First-principles data

Compound	Symmetry	System	Functional	Result
In2AsSb	Ima2	-	DFT (r2SCAN)	ΔE relative to the R3m configuration -2.070 meV atom⁻¹
MnZn2	Pmn21, orthorhombic	-	SevenNet-l3i5 (machine-learned potential)	minimum optical phonon frequency ω_min at the Γ point (imaginary modes negative) 47.26 cm-1
WPtSe2Te2	P-3m1	-	r2SCAN+rVV10	volume 24.0 Å³ per atom
WAl5	R32	-2% biaxial strain in the (10-10) plane	EAM (force field)	volume 16.8 Å³ per atom
Mn2Co4SiGe	P4/mmm, tetragonal	+1% isotropic strain within the (001) plane	DFT (r2SCAN)	DOS within ~0.2 eV of EF 0.296 states/eV per atom; electron spin polarization in an energy window around EF 89.45 %; largest local spin magnetic moment μ_spin 3.299 μ_B; strain energy Es 1.967 meV atom⁻¹; half-trace of the in-plane stress tensor (compression negative) 2.979 GPa
CdLaAu2Zn2	P-3m1	+2.25% uniaxial strain along [11-20]	DFT (PBEsol)	DOS within ~0.2 eV of EF 0.541 states/eV per atom; strain energy Es 3.311 meV atom⁻¹; uniaxial stress σ (positive in tension) 2.156 GPa
ScZrTaO6	P42nm, tetragonal	-	DFT (r2SCAN)	electron band mass 1.49 mₑ
WTeO6	Cmmm	+1.6% biaxial strain in the (100) plane	PBE0@PBE	calculated smallest valence-to-conduction band gap at the same k-point 3.252 eV